{"compound": "AuPtLaCa", "space_group": "F-43m, No. 216", "method": "r2SCAN meta-GGA", "Ca-3d N(EF) per eV per Ca atom": 0.28, "La-5d N(EF) per eV per La atom": 1.03, "La-4f N(EF) per eV per La atom": 0.082, "Pt-5d N(EF) per eV per Pt atom": 0.19, "Au-5d N(EF) per eV per Au atom": 0.078}